DFT results

Ni(dmap)2 adsorbed on Ni/Si-terminated NiSi(111) precovered with 10.4 O per nm², 1.54 nm² cell, dmap: 1-dimethylamino-2-propoxide
functional: rev-vdW-DF2
remark: the surface itself rearranges; the layer rearranges into a lower form than its reference; an adsorbed state may be short-lived; the layer has a lower arrangement that the search missed; may include a further rebuilding of the surface
longest Ni-N bond length in the adsorbate: 2.21 Å
longest C-N bond length in the adsorbate: 1.49 Å